Computed values

r2SCAN meta-GGA predicts that Ca3Cu5Ga6 in Pmmn has a mean Bader basin volume (Ca) of 13.2 Å³, a mean Bader basin volume (Cu) of 17.2 Å³ and a mean Bader basin volume (Ga) of 19.0 Å³.

r2SCAN+rVV10 gives Cs3NaZn2Cl8 in P-3m1 a mean Bader basin volume (Cs) of 38.4 Å³, a mean Bader basin volume (Na) of 8.8 Å³, a mean Bader basin volume (Zn) of 12.4 Å³ and a mean Bader basin volume (Cl) of 34.6 Å³.